Computed values

With PBEsol, we obtain for orthorhombic LiSr2InSb2 [Pmn2_1] (remark: doubtful) a DOS within ~0.4 eV of E_F of 0.300 states/eV per atom.

Calculations on trigonal ordered Hf0.375Zr0.625N [P3m1] with optB88-vdW yield a DOS within ~0.4 eV of E_F of 0.263 states/eV per atom.